DFT results

Within HSE06, SrEuCu4O8 (#119) is found to have a net spin moment of 0.50 μB/atom.

Within r2SCAN+rVV10, Sn5Se8 (#166) is found to have a net spin moment of 0.00 μB/atom.

Within r2SCAN, Cu27Se16 (#25) is found to have a net spin moment of 0.00 μB/atom.

Within HSEsol, NdTiSbO6 (#2) (remark: 4f moments left out) is found to have a net spin moment of 0.00 μB/atom.

Within r2SCAN, D022 TaPd3 (I4/mmm) is found to have a net spin moment of 0.00 μB/atom.

Ba10Ge2O11 (R-3m) was studied in r2SCAN+rVV10, where its net spin moment equals 0.00 μB/atom.

Si5C4 (#115) was studied in r2SCAN, where its net spin moment equals 0.00 μB/atom.

Within HSE06, Ag4Zn4Sn3O12 (#156) is found to have a net spin moment of 0.00 μB/atom.

Within r2SCAN, Y12RuGe8Si3 (#38) is found to have a net spin moment of 0.00 μB/atom.

Bi4AuTe3 (#166) was studied in r2SCAN+rVV10, where its net spin moment equals 0.00 μB/atom.

La4Sb3N (I-42d) was studied in r2SCAN+rVV10, where its net spin moment equals 0.00 μB/atom.

Within r2SCAN, Zr35Ru (P-6m2) is found to have a net spin moment of 0.00 μB/atom.